{"formula": "ordered GeS0.25Te0.75", "sg": "Cm", "xc": "PBE", "calculated width of the largest electronic gap close to EF [eV]": 0.334, "calculated E_gap (HOMO-LUMO) [eV]": 0.334}
{"formula": "CsCNS(1 0 0) slab", "sg": "Pnma", "case": "film thickness 4.1 Å", "xc": "PBEsol", "ionization potential (IP) [eV]": 5.86}